Simulation summary

compound	space group	system	functional	remark	result
ScCu2Zn10	P-1	neutral interstitial C atom (C_i), pure-element reservoirs, 26-atom supercell	LDA	doubtful: it includes the strain energy of another functional's geometry	defect formation energy 1.8 eV
Mn5ZnGa4	P4/mmm	(101) surface, 7.9 Å film	HSE03	doubtful: it includes the strain energy of another functional's geometry	surface energy γ 1.0 J m-2
Hf3Ta4C7	C2/m	neutral Ta vacancy (site 2 of 2), 42-atom cell, from the pure elements	PBEsol	-	defect formation energy 4.9 eV
Sr2Pd2Zn3	C2/m	neutral Pd-on-Zn antisite defect (PdZn) (4-fold site), pure-element reservoirs, 28-atom supercell	HSE06	doubtful: it includes the strain energy of another functional's geometry	defect formation energy -0.2 eV